DFT results

ωB97M-V/SMD//B3LYP-D4 with no outer waters run on the aqueous conversion of [Sc(NO3)(H2O)5]²⁺ (pentagonal bipyramidal, singlet, ligand bound by 2 O) to [Sc(NO3)(H2O)7]²⁺ (square antiprismatic, singlet, ligand bound by 1 O), balanced by liquid water; ligand, in any protonation state: nitrate (remark: not checked against measurements) finished: standard ΔG at 25 °C = 29.8 kJ/mol
DD-PBE0 run on substitutional F at the O site in a-InGaZnO with In:Ga:Zn = 2:1:1 (remark: a learned potential made the glass; not checked against measurements) finished: standard deviation σ of the site-resolved reaction energies for filling oxygen vacancies of charge 0 from ½F2 to give defects of charge +1 with the Fermi level at the bottom of the conduction band = 0.31 eV, standard deviation σ of the site-resolved reaction energies for filling oxygen vacancies of charge +2 from ½F2 to give defects of charge +1 with the Fermi level at the bottom of the conduction band = 0.43 eV
r2SCAN + spin-orbit coupling run on BaNb7O9 (#123), relaxed using the r2SCAN functional finished: a-axis ρ₀λ figure of merit in the constant-mean-free-path approximation = 20.4 ×10⁻¹⁶ Ω m², ρ₀λ product along c (constant mean free path approximation) = 86.1 ×10⁻¹⁶ Ω m², ρ×λ figure of merit (constant mean free path, from the isotropic average of the conductivity tensor) = 27.4 ×10⁻¹⁶ Ω m²
rev-vdW-DF2 run on Si3H8(a) → SiH3SiH2SiH2(a) + H(a) on Si-terminated C54-TiSi2(111) with 8.8 atoms/nm² of predeposited Si, surface cell area 1.36 nm² (remark: not checked against measurements) finished: ΔE of reaction with adsorbates at infinite separation = -0.61 eV
B2GP-PLYP-D3(BJ)//ωB97X-D3(BJ) run on gas-phase ion-pair formation e⁻ + MoCp2(NH2) → MoCp(NH2)⁺ + Cp⁻ + e⁻ (remark: not checked against measurements) finished: E_th (thermochemical, 0 K) = 7.91 eV
r2SCAN+rVV10 run on perovskite SrTiO3 with 1 Si for Ti in 4 formula units, stress-free, space group P4/m (remark: not checked against measurements) finished: mean bond distance around Sr = 2.703 angstrom, smallest nearest-neighbor distance around Sr = 2.640 angstrom, effective coordination number of Sr = 11.8, largest Sr displacement magnitude u_max from ideal positions = 0.04 angstrom, mean bond distance around Si = 1.829 angstrom, smallest nearest-neighbor distance around Si = 1.820 angstrom
PW6B95-D3(BJ)//ωB97X-D3(BJ) run on the product complex of the gas-phase protolysis CoCp(CO)2 + CH3OH → Co(CH3O)(CO)2 + CpH, singlet (remark: not checked against measurements) finished: ΔH_298 with respect to the isolated reactants = 119.2 kJ/mol
r2SCAN+rVV10 on rescaled rev-vdW-DF2 geometries run on Br-substituted Ta(110) (one host atom replaced in the top layer), relaxed Br position: off-site (remark: the same calculation in rev-vdW-DF2 missed its lab check on pure metals) finished: Br-for-Ta substitutional energy with μ(Br) = E(HBr, gas) − ½E(H2, gas) and μ(Ta) = E(solid Ta) per atom = -1.57 eV, segregation energy E_seg with respect to the same type of site at a depth of 4.6 Å (negative if this site is favoured) = -3.99 eV
PBE0-D3(BJ)//ωB97X-D3(BJ) run on gas-phase dissociative ionization e⁻ + InH2(OSiMe3) → InH(OSiMe3) + H⁺ + 2 e⁻ (remark: not checked against measurements) finished: E_th (thermochemical, 0 K) = 16.42 eV
r2SCAN+rVV10 run on Ca-doped tetragonal (P42/nmc) HfO2 with Ca on 9.38% of cation sites and compensating vacancies on 4.69% of O sites, stress-free, Hf29Ca3O61 SQS supercell, one configuration (remark: not checked against measurements; the tetragonal cell is distorted, and is tetragonal only on average; the cell is held, and may deform if free; nearer to cubic than to tetragonal) finished: one third of the trace of the optical dielectric tensor = 4.57
r2SCAN on r2SCAN+rVV10 geometries run on clean Mo(110), O atom (bonded to C and Si, and to Mo of the surface) of intact adsorbed SiMe3(OMe), surface coverage 0.89 nm⁻² finished: ground-state q_Bader(O) = -1.39 e, Bader atomic charge q(O) in the core-hole final state, hole charge counted = -0.84 e, Bader electrons gained by the adsorbate upon core-hole creation (overestimates the charge transfer) = 0.37
DD-RSH-CAM run on HfO2 (hafnium oxide) (#29), Ru in an interstitial position (Ru_i) (remark: a lower state may be missing; less sure for a partly filled d or f shell; this method missed its lab check) finished: (3+/4+) defect level above the top of the valence band = 1.44 eV, (3+/4+) defect level below the bottom of the conduction band = 5.67 eV, (2+/3+) defect level above the top of the valence band = 2.40 eV, (2+/3+) defect level below the bottom of the conduction band = 4.70 eV, (2-/0) defect level above the top of the valence band = 5.60 eV, (2-/0) defect level below the bottom of the conduction band = 1.50 eV